{"formula": "ordered InP0.875Sb0.125", "sg": "P-4m2", "xc": "HISS+SOC", "theoretical electronic band gap [eV]": 1.35}
{"formula": "CsRbPdC2", "sg": "P3m1", "xc": "DFT-LDA", "theoretical electronic band gap [eV]": 1.68}
{"formula": "AuTlTe2", "sg": "I-42d", "xc": "GGA-PBEsol", "theoretical electronic band gap [eV]": 0.00}
{"formula": "Mg5Se4Te", "sg": "I4/m", "xc": "HSE", "theoretical electronic band gap [eV]": 2.25}